Simulation summary

Task: estimate the rev-vdW-DF2 result for AlF3 adsorbed on Al/Ru-terminated RuAl(110).
Answer: shortest bond from adsorbate Al to surface Ru 2.55 Å, shortest bond from adsorbate Al to surface Al 2.80 Å, shortest bond from adsorbate F to surface Al 1.94 Å, shortest bond from adsorbate F to surface Ru 2.32 Å and longest Al-F bond length within the adsorbate 1.81 Å